Calculations on CsK3Sn2Cl8 (P1) with HSE06 yield a calculated Eg^dir of 4.82 eV and a calculated Eg^SOC of 4.69 eV.
Calculations on Cu2NiSiTe4(112) (I-42m, #121) with RPBE yield a DFT-RPBE adsorption energy E_ads of H of 0.25 eV.
With HSE06, we obtain for Hf2Hg (I4/mmm, #139) a calculated VBM–CBM gap of 0.0 eV.
With r²SCAN, we obtain for W4CoNi4Pt3 (Pmm2, #25) a D_calc of 16.65 g/cm³, a ΔE vs. competing phases of 60 meV per atom, an E_coh of 6.14 eV per atom and a density of states at the Fermi level of 0.52 per eV per atom.
With r2SCAN+rVV10, we obtain for wurtzite AlSb (P63mc) a formation energy of -0.2 eV per atom. In the lab, AlSb (zincblende, F-43m) shows a formation enthalpy of -50.4 kJ/mol, or -0.261 eV/atom (298.15 K).
Calculations on Pd2Cu10AgAu11 (P4mm) with r²SCAN yield a V/N of 15 Å³ per atom.
With r²SCAN, we obtain for MgSc7In8Te16 (C2/m, #12) a rigidity modulus of 23 GPa and a tensile modulus of 58 GPa.
With r2SCAN+U, we obtain for TaVO4 (I41md, #109) a calculated Eg^dir of 1.36 eV.
Calculations on KLiNb2O4 (P63/mmc, #194) with r²SCAN yield a formation energy of -2.5 eV per atom.
Calculations on the (201) surface of Mo4Zn3Al8Si (P4/mmm) with r²SCAN yield a surface energy of 1.7 J/m^2.
Calculations on InS (P63/mmc, #194) with HSE06 yield a calculated VBM–CBM gap of 1.7 eV. As measured, InS (β, orthorhombic, Pnnm) has a band gap of 2.07 eV (indirect).
With r²SCAN, we obtain for MgHgAl (P-3m1) a D_calc of 6.83 g/cm³, a ΔE vs. competing phases of 187 meV per atom, an E_coh of 1.89 eV per atom and a density of states at the Fermi level of 0.43 per eV per atom.
Calculations on CdSb2O6 (P321, #150) with r²SCAN yield a V/N of 12 Å³ per atom.
Calculations on ZrOsP (P-62m, #189) with r²SCAN yield a V/N of 15 Å³ per atom.
With r²SCAN, we obtain for TiPt5Cu4 (Cmmm, #65) a total magnetic moment per atom of 0.0 μ_B/atom.
With r²SCAN, we obtain for NaBaAgSiO4 (P213, #198) a D_calc of 4.77 g/cm³, a ΔE vs. competing phases of 109 meV per atom and an E_coh of 5.05 eV per atom.